* [Ce(C6H4O2)2(OH)(H2O)]²⁻ dissolved in water, roughly trigonal prismatic, doublet, ligand bound by 4 phenolic O; ligand, in any protonation state: catecholate: ωB97M-V/SMD//B3LYP-D4 with no outer waters lowest Wiberg bond order from Ce to the ligand's phenolic O 0.39, highest Wiberg bond order from Ce to the ligand's phenolic O 0.55, Wiberg bond order of the Ce–hydroxide bond 0.69, Wiberg bond index for Ce–O(aqua) 0.17